{"compound": "AlRuW", "space_group": "Cmcm", "method": "DFT-r2SCAN", "stiffness coefficient c11 [GPa]": 429, "stiffness coefficient c12 [GPa]": 149, "stiffness coefficient c13 [GPa]": 179, "stiffness coefficient c22 [GPa]": 419, "stiffness coefficient c23 [GPa]": 132, "stiffness coefficient c33 [GPa]": 451}
{"compound": "VPd3Pt4", "space_group": "I4/mmm", "method": "r²SCAN+SOC", "V orbital moment for magnetization along [110] [μB]": 0.066, "V orbital moment for magnetization along [1 −1 0] [μB]": 0.070}
{"compound": "nickel(III) sulfide", "space_group": "R-3", "method": "DFT-r2SCAN", "mean Bader charge on nickel atoms [e]": 0.76, "mean Bader charge on sulfur atoms [e]": -0.51}
{"compound": "C24H24N2O8", "space_group": "P-1", "method": "DFT-HSE06", "computed bandgap [eV]": 3.26}
{"compound": "AgLaSrS3", "space_group": "Cmcm", "method": "r²SCAN+rVV10", "formation energy per atom [eV per atom]": -1.89}
{"compound": "SnCuP2", "space_group": "I-42d", "method": "DFT-r2SCAN", "copper 3d occupation number per atom": 9.6, "normalized first moment of the occupied Cu 3d projected density of states about E_F [eV]": -3.17, "tin 5s occupation number per atom": 1.3, "normalized first moment of the occupied Sn 5s projected density of states about E_F [eV]": -7.97, "tin 5p occupation number per atom": 2.2, "phosphorus 3p occupation number per atom": 3.8}
{"compound": "SnZn2Rb2Te4", "space_group": "C2/m", "method": "r²SCAN+rVV10", "m_e* [m0]": 0.35}
{"compound": "MnCs4Sb2Br12", "space_group": "R-3m", "method": "r²SCAN+U+rVV10", "antimony 5p occupation number per atom": 2.2, "bromine 4p occupation number per atom": 5.5, "VBM-referenced center of mass of the occupied Br 4p partial DOS [eV]": -2.27}
{"compound": "cesium osmiamate", "space_group": "Pnma", "method": "DFT-r2SCAN", "stiffness coefficient c11 [GPa]": 28.7, "stiffness coefficient c12 [GPa]": 15.4, "stiffness coefficient c13 [GPa]": 8.2, "stiffness coefficient c22 [GPa]": 27.6, "stiffness coefficient c23 [GPa]": 11.0, "stiffness coefficient c33 [GPa]": 31.8}
{"compound": "C10H12S4", "space_group": "P-1", "method": "r²SCAN+rVV10", "stiffness coefficient c45 [GPa]": -1.2, "stiffness coefficient c46 [GPa]": 1.7, "stiffness coefficient c56 [GPa]": -5.5}
{"compound": "ScY3Sb4", "space_group": "Cmmm", "method": "r²SCAN+rVV10", "real permittivity ε′ at 633 nm": 7.9, "ε_2 at 633 nm": 13}
{"compound": "BaRb6Cl8", "space_group": "Fm-3m", "method": "r²SCAN+rVV10", "volume [A^3/atom]": 37.8}